Simulation summary

1. CsAuI2Br (I4/mmm): r2SCAN with spin–orbit coupling spin splitting ΔE_VB 0.00 meV, linear-in-k valence-band spin-splitting parameter 0.00 eV Å, magnitude of the conduction-band spin splitting 0.00 meV, linear spin-splitting coefficient of the conduction band 0.00 eV Å